InGaZnO₄ in P2/m, nearest-neighbor N_O–Zn_Ga pair, long-range-ordered alloy by r²SCAN → association energy (energy released on pairing) for N_O⁰ + Zn_Ga⁻¹ -> (N_O-Zn_Ga)⁻¹ -0.13 eV, association energy (energy released on pairing) for N_O⁻¹ + Zn_Ga⁻¹ -> (N_O-Zn_Ga)⁻² -0.62 eV
ilmenite-type ZnTiO₃, (0001) face, outermost layer Zn, subsurface 3 O by r²SCAN → vertical relaxation of surface zinc (negative towards the centre of the slab) -0.59 angstrom
Zn₂GeSiN₄ in I4̄, Al_Si by HSE06 → donor level (0/+1) above Ev 0.23 eV, donor level (0/+1) below Ec 3.78 eV, acceptor level (-1/0) above Ev 0.48 eV, acceptor level (-1/0) below Ec 3.52 eV
Ba₃Ir(CN)₃ in P6₃/m, V_C by HSE06 → double acceptor level (-2/-1) above Ev 1.01 eV, double acceptor level (-2/-1) below Ec 0.13 eV